DFT results

crystal  system  theory  remark  result
SiO2/Si0.75Ge0.25(001) strained to Si  Si dangling bond (backed by two Si and one Ge, a centre of the Pb family) with added H near the interface, 0.9 angstroms inside the Si0.75Ge0.25 from interface 1  r2SCAN meta-GGA  one site in one model; a lower structure may be missing; the same calculation in HSE06 missed its lab check  energy gain on capture of a free H atom (positive if bound) without change of the charge state 0 3.44 eV; binding energy of H in the p-type limit (EF at the Si0.75Ge0.25 VBM, free-atom reference, positive if bound) 3.44 eV; energy released on binding a free H atom with the Fermi level in the middle of the Si0.75Ge0.25 band gap 3.44 eV; energy released on binding a free H atom with the Fermi level at the bottom of the Si0.75Ge0.25 conduction band 3.21 eV
zinc substituting for indium together with added hydrogen near the amorphous HfO2/amorphous In2O3 interface  3.1 Å deep in a-In2O3, measured from interface 1  r2SCAN meta-GGA  one site in one model; its depth differs with its charge; not checked against measurements  energy required to remove the H atom to a free atom, with the Fermi level at the CBM of amorphous In2O3 4.59 eV
carbon substituting for oxygen together with added hydrogen near the amorphous SiO2/amorphous InGaZnO4 interface  6.7 Å deep in a-InGaZnO4, measured from interface 2  HISS  one site in one model; includes a wider rearrangement of the stack; an unsure charge correction; the passivant doesn't stay bonded at the defect; not checked against measurements  energy gain on capture of a free H atom (positive if bound) without change of the charge state +5 4.69 eV
near-interface V_S–H defect in an a-Al2O3/ML MoS2 stack  interface 1, 1.5 Å deep in the monolayer MoS2  r2SCAN+rVV10  one site in one model; not checked against measurements  energy gain on capture of a free H atom (positive if bound) without change of the charge state 0 2.70 eV; energy gain on capture of a free H atom (positive if bound) without change of the charge state -2 2.56 eV; binding energy of H relative to the free atom (positive = bound), Fermi energy at the gap centre of monolayer MoS2 2.70 eV
H-decorated B_Si near the (001) Si–SiO2 interface  0.6 Å from interface 1 on the Si side  HSE06 hybrid DFT  one site in one model; not checked against measurements  energy gain on capture of a free H atom (positive if bound) without change of the charge state +1 2.03 eV; energy gain on capture of a free H atom (positive if bound) without change of the charge state 0 3.22 eV; energy gain on capture of a free H atom (positive if bound) without change of the charge state -1 0.60 eV; binding energy referenced to a single H atom in vacuum (p-type limit with EF at the Si VBM, positive for exothermic binding) 3.22 eV; energy required to remove H as a free atom with EF at the center of the Si bandgap 3.22 eV; energy required to remove H as a free atom with EF at the bottom of the Si conduction band 2.73 eV
C vacancy with added H near the interface of nitrided SiO2 on the polar faces of 4H-SiC  interface 1 of nitrided SiO2 on Si-face 4H-SiC (0001), 3.8 Å into the 4H-SiC  HSE06 hybrid DFT  one site in one model; not checked against measurements  energy gain on capture of a free H atom (positive if bound) without change of the charge state +2 1.76 eV; energy gain on capture of a free H atom (positive if bound) without change of the charge state +1 2.56 eV; energy gain on capture of a free H atom (positive if bound) without change of the charge state 0 2.25 eV; H binding energy Eb (vs. free atom, positive = bound, EF at the 4H-SiC VBM) 2.51 eV; energy gain on capture of a neutral H atom from vacuum (Fermi level at the centre of the 4H-SiC gap, positive if exothermic) 2.56 eV
Mg on Ga's site with added H near the interface of Al2O3 on GaN(0001)  Ga-face GaN(0001)/Al2O3, interface no. 1, 3.5 Å on the GaN side  r2SCAN meta-GGA  one site in one model; its depth differs with its charge; not checked against measurements  binding energy of H in the p-type limit (EF at the GaN VBM, free-atom reference, positive if bound) 3.87 eV; energy released on binding a free H atom with the Fermi level in the middle of the GaN band gap 2.69 eV; energy released on binding a free H atom with the Fermi level at the bottom of the GaN conduction band 1.50 eV
Si on Ga's site with added H near the interface of SiO2 on the polar faces of GaN  3.3 Å into the GaN from interface 1, the Ga face, (0001), of GaN against SiO2  HSE06 hybrid DFT  one site in one model; not checked against measurements  energy gain on capture of a free H atom (positive if bound) without change of the charge state 0 1.25 eV; binding energy of H in the p-type limit (EF at the GaN VBM, free-atom reference, positive if bound) 3.27 eV; energy released on binding a free H atom with the Fermi level in the middle of the GaN band gap 1.67 eV; energy released on binding a free H atom with the Fermi level at the bottom of the GaN conduction band 1.25 eV